Calculated properties

Q: What does RPBE on rescaled rev-vdW-DF2 geometries give for subsurface interstitial O under the Si/Ti-terminated C54-TiSi₂(131) surface (axes a < b < c, the most weakly bound atom of an adsorbed layer of 9.5 O atoms/nm² (7 per cell), with the others left on the surface, most stable site up to 2.15 Å deep) (remark: the same calculation in rev-vdW-DF2 missed its lab check on pure metals)?
A: The energy relative to O on the surface is 0.47 eV.

Q: What does RPBE on rescaled rev-vdW-DF2 geometries give for interstitial oxygen just below the Al/Co-terminated (110) surface of CoAl (O coverage 4.4 atoms/nm² (3 per cell), most weakly bound atom at its most stable subsurface site within 2.15 Å of the surface, the rest staying adsorbed) (remark: the same calculation in rev-vdW-DF2 missed its lab check on pure metals)?
A: The energy relative to O on the surface is 1.87 eV.

Q: What does BEEF-vdW on rescaled rev-vdW-DF2 geometries give for subsurface interstitial O under the Si-terminated Mo3Si(110) surface (the most weakly bound atom of an adsorbed layer of 10.3 O atoms/nm² (7 per cell), with the others left on the surface, most stable site 2.15 to 4.3 Å deep) (remark: the same calculation in rev-vdW-DF2 missed its lab check on pure metals)?
A: The energy relative to O on the surface is 3.20 eV.

Task: estimate the RPBE on rescaled rev-vdW-DF2 geometries result for O at a subsurface interstitial site of Si-terminated PtSi(011) (lattice parameters b < a < c, adsorbed O at 5.1 atoms/nm² (4 per cell), the weakest-bound one placed in its lowest-energy site 2.37 to 4.73 Å deep, others left on the surface) (remark: the same calculation in rev-vdW-DF2 missed its lab check on pure metals; the layer reconstructs the surface, and other reconstructions may be lower; a host atom moved far off its site).
Answer: energy relative to O on the surface 3.02 eV